Calculations on the O-decorated C54 TiSi$_{2}$(001)/C54 TiSi$_{2}$(001) interface (15.3 O atoms nm⁻²) (listed from the bottom up, close-packed rows parallel, with a the shortest axis and c the longest) with r2SCAN + Landauer transport (remark: this method missed its lab check on sharp joins of pure metals; an idealized interface; a lower structure may exist) yield a specific resistance of 9.63 fΩ m², a mean electron reflection probability of 83.8 % and a Landauer conductance per area of 0.08708 ×10¹⁵ S/m².